Calculated properties

According to r2SCAN, BaIn2Sb (space group No. 99) has a lattice constant a of 4.594 Å and a lattice constant c of 6.442 Å.

According to r2SCAN, Mg substituting for Li (next to 6 Cl) in Li4Cl3Br (space group Pm-3m) (1 in 32) has a lattice constant a of 5.223 Å, a mean distance from the doped site to its 6 nearest neighbours of 2.790 Å and a change in volume per atom of 2.037 %.

According to r2SCAN, Au incorporated on the Ta sublattice (Au_Ta) in γ′-TaCo3 (site fraction 1/8) has a lattice constant a of 3.627 Å, a mean distance from the doped site to its 12 nearest neighbours of 2.554 Å and a change in volume per atom of 2.277 %.

According to PBEsol, RbCl2 (space group I4/mmm) has a lattice constant a of 4.484 Å and a lattice constant c of 20.34 Å.